DFT results

crystal & symmetry & system & method & result & expt. \\
\hline
cubic MgHf$_{3}$As$_{4}$ & Pm$\bar{3}$m & - & PBEsol & ΔE$_{f}$ -0.9 eV per atom & - \\
monoclinic Ga$_{2}$S$_{3}$ & Cc & +2.4% biaxial strain in the (001) plane & r²SCAN+D4 & theoretical VBM–CBM gap 2.3 eV & unstrained Ga2S3 (Cc): band gap = 2.8 eV \\